First-principles data

r2SCAN shifted to the HSE06 gap run on triclinic ordered In0.5Ga1.5O3 (P-1) finished: direct-transition absorption onset at α = 1 × 10⁴ cm⁻¹ = 3.86 eV, theoretical energy difference ΔE (absorption onset minus band gap) = 0.09 eV, direct-transition absorption onset at α = 10 × 10⁴ cm⁻¹ = 4.99 eV, direct-transition absorption coefficient α(589 nm) = 0.00 per μm, limiting efficiency of a 0.5-micrometre-thick solar cell based on the direct absorption spectrum = 0.2 %
r2SCAN shifted to the HSE06 gap run on tetragonal Li6NI3 (I4/m) finished: direct-transition absorption onset at α = 1 × 10⁴ cm⁻¹ = 3.77 eV, theoretical energy difference ΔE (absorption onset minus band gap) = 0.18 eV, direct-transition absorption onset at α = 10 × 10⁴ cm⁻¹ = 4.27 eV, direct-transition absorption coefficient α(589 nm) = 0.00 per μm, limiting efficiency of a 0.5-micrometre-thick solar cell based on the direct absorption spectrum = 0.3 %
r2SCAN shifted to the HSE06 gap run on tetragonal MnMg2CaS4 (I4/mmm) finished: direct-transition absorption onset at α = 1 × 10⁴ cm⁻¹ = 3.56 eV, theoretical energy difference ΔE (absorption onset minus band gap) = 0.55 eV, direct-transition absorption onset at α = 10 × 10⁴ cm⁻¹ = 4.24 eV, direct-transition absorption coefficient α(589 nm) = 0.00 per μm, limiting efficiency of a 0.5-micrometre-thick solar cell based on the direct absorption spectrum = 0.8 %
r2SCAN+rVV10 shifted to the HSE06 gap run on C4H8B8N2 (C2/c) finished: direct-transition absorption onset at α = 1 × 10⁴ cm⁻¹ = 5.83 eV, theoretical energy difference ΔE (absorption onset minus band gap) = 0.17 eV, direct-transition absorption onset at α = 10 × 10⁴ cm⁻¹ = 5.89 eV, direct-transition absorption coefficient α(589 nm) = 0.00 per μm, limiting efficiency of a 0.5-micrometre-thick solar cell based on the direct absorption spectrum = 0.0 %